DFT results

Formula  System  Functional  Remark  Result
amorphous SiO2 with a free OH density of 1.4 nm⁻²  etch step (*O)3SiF + HF(g) → (*O)2SiF2 + *OH (HF breaking the Si-O back bond), site: Si, initial bonds: F 1.58 Å, O 1.62 Å, O 1.64 Å, O 1.66 Å, bond broken: 1.66 Å, cell area: 1.45 nm²  HSE06-D3(BJ)//r2SCAN+rVV10 with a CCSD(T) cluster correction  r2SCAN+rVV10 missed its lab check on barriers; one patch of a glass that a learned potential made; one site of one small amorphous model; the surface is metastable, as it has a lower form  E(TS) − E(adsorbed reactants) 1.01 eV; barrier height relative to the separated reactants 0.61 eV; reverse barrier 2.48 eV
2×1-reconstructed Si(001) with unrebonded SB steps, otherwise H-terminated  reaction BH3(g) → BH2* + H* (dissociative adsorption) at two neighbouring atoms of a step's edge (bare Si and bare Si), in-plane supercell area 4.73 nm²  RPBE//r2SCAN+rVV10  r2SCAN+rVV10 missed its lab check on barriers; a barrierless path may exist; a spin crossing wasn't calculated; the saddle may be that of another motion  surface reaction barrier from the adsorbed reactant, E_act 0.00 eV; transition state energy with respect to the isolated reactants -0.71 eV; reverse barrier 0.81 eV